the lanthanum palladium phosphide La₂Pd₆P₃ in P6̄2m, no. 189 was studied in r²SCAN, where its bulk modulus B_0 equals 129 GPa. HgCu₂GeTe₂S₂ in C2, no. 5 was studied in r2SCAN+rVV10, where its bulk modulus B_0 equals 65 GPa. Within r²SCAN, the gadolinium bismuth oxide GdBiO₃ in R3̄, no. 148 is found to have a calculated density of 8.66 g/cm^3, an E_compound − E_competing phases of 81 meV/atom and a cohesion energy of 5.42 eV per atom. A (100)-oriented surface of barium copper oxide BaCu₄O₄ in P4/nbm, no. 125 was studied in r²SCAN, where its OH adsorption energy (r2SCAN) equals 0.39 eV, its OOH adsorption energy (r2SCAN) equals 3.56 eV and its ΔE_ad(OH) − ΔE_ad(OOH) from DFT with r²SCAN equals -3.168 eV. Within r²SCAN, Ta3Nb2Ge4 in P21/c is found to have a calculated density of 11.15 g/cm^3, an E_compound − E_competing phases of 79 meV/atom, a cohesion energy of 6.15 eV per atom and a Fermi-level density of states of 0.48 per eV per atom. Within r²SCAN, a (110)-oriented surface of Heusler InPd₂Sc is found to have a surface energy σ of 1.26 J/m2. Pt2MnSi in Cmcm was studied in r²SCAN, where its cell volume per atom equals 14.9 Å^3/atom. Within DD-RSH-CAM with spin-orbit coupling, orthorhombic-I ZrO₂ is found to have a computed energy gap of 6.29 eV. When ZrO2 (phase not stated) is measured, the band gap is 5.6 eV. Within r2SCAN+rVV10, at 300 K with vibrations, B6As in R-3m is found to have a phonon-corrected volume V at 300 K from the r2SCAN meta-GGA of 9.30 Å^3/atom. A (110)-oriented surface of zirconium ruthenium telluride Zr₄RuTe₄ in I4/m, no. 87 was studied in r²SCAN, where its surface energy σ equals 0.41 J/m2. Within GGA-PBEsol, TlBi16Mg7O48 in Fmmm is found to have a bulk modulus B_0 of 133 GPa. Within r²SCAN, the (111) surface of Pd5AlP in P4/mmm is found to have a surface energy σ of 1.63 J/m2.